{"formula": "wurtzite AlN", "sg": "P6_3mc, No. 186", "case": "Ge–C defect pair (Ge_{Al}–C_{N}), lowest-energy structure taken separately for each charge", "xc": "DD-r2SCAN", "remark": "not checked against measurements", "relaxation volume of the defect with charge -2, electron chemical potential at the VBM [Å^3]": 12.3, "relaxation volume ΔV_rel of the -2 charge state, Fermi energy at the conduction band edge [Å^3]": -1.7, "dE_f/dε_∥ ((001) biaxial strain, tension positive, charge state -2, E_F = E_VBM) [meV/%]": -356, "dE_f/dε for uniaxial stress ∥ [100] (ε > 0 in tension, q = -2, E_F = E_VBM, min. over orientations) [meV/%]": -140, "max. dE_f/dε over orientations (uniaxial stress ∥ [100], tensile ε > 0, q = -2, E_F = E_VBM) [meV/%]": -120}
{"formula": "HfZrO4", "sg": "Pc, No. 7", "case": "H–C defect pair (H_{i}–C_{O}), alloy with ordered site occupancies, energetically preferred defect structure taken separately for each charge", "xc": "DD-r2SCAN", "remark": "not checked against measurements", "relaxation volume of the defect with charge -1, electron chemical potential at the VBM [Å^3]": 7.4, "relaxation volume ΔV_rel of the -1 charge state, Fermi energy at the conduction band edge [Å^3]": 5.3, "dE_f/dε_∥ ((001) biaxial strain, tension positive, charge state -1, E_F = E_VBM) [meV/%]": -108, "dE^f/dε under [100] uniaxial tension, charge state -1, E_F = E_V [meV/%]": -20}
{"formula": "fcc Cu", "case": "Ga-vacancy complex (V_{Cu}–Ga_{Cu}), in the most stable geometry along its diffusion pathway", "xc": "RPBE", "remark": "a rival form or path lies close; the same calculation in PBEsol missed its lab check", "relaxation volume ΔV_rel [Å^3]": -1.3}
{"formula": "monoclinic HfO2", "sg": "P21/c", "case": "Br on O's site, in its lowest form at each charge", "xc": "r²SCAN", "remark": "not checked against measurements", "relaxation volume in charge state 0 [Å^3]": 8.6}
{"formula": "wurtzite GaN", "sg": "P63mc", "case": "interstitial Sn, in the lowest form on its migration path", "xc": "GGA-PBEsol", "remark": "a rival form or path lies close; not checked against measurements", "relaxation volume of the defect with charge +2, electron chemical potential at the VBM [Å^3]": 27.4, "relaxation volume ΔV_rel of the +2 charge state, Fermi energy at the conduction band edge [Å^3]": 38.6}
{"formula": "zinc blende GaAs", "sg": "F-43m, No. 216", "case": "Ti on the Ga site, lowest-energy structure taken separately for each charge", "xc": "HSE", "relaxation volume in charge state 0 [Å^3]": 6.1, "minimum dE_f/dε over defect orientations for biaxial tensile strain in the (001) plane, charge state 0 [meV/%]": -41, "upper bound over defect orientations of the formation energy change per unit tensile biaxial strain in the (001) plane, defect charge 0 [meV/%]": -12, "minimum ∂E_form/∂ε over orientations, uniaxial tension along [110] with lateral relaxation, charge state 0 [meV/%]": -20, "strain derivative of the defect formation energy for uniaxial stress along [110] (tensile strain positive), charge state 0, maximum over defect orientations [meV/%]": -6}
{"formula": "fluorite-type CoSi2", "sg": "Fm-3m, No. 225", "case": "vacancy–Al defect pair (V_{Co}–Al_{Co}), in the most stable geometry along its diffusion pathway", "xc": "r²SCAN", "remark": "a rival form or path lies close; not checked against measurements", "relaxation volume ΔV_rel [Å^3]": 5.7}
{"formula": "InGaZnO4", "sg": "P2/m, No. 10", "case": "Si–Li defect pair (Si_{Ga}–Li_{Zn}), ordered-cation model, ground-state structure for each q", "xc": "r²SCAN", "remark": "not checked against measurements", "relaxation volume in charge state 0 [Å^3]": -4.8, "slope of the defect formation energy versus biaxial strain in the (001) plane (tensile positive) for charge state 0 [meV/%]": 113, "strain coefficient of the formation energy for uniaxial stress along [100], tension positive, charge state q = 0 [meV/%]": 15}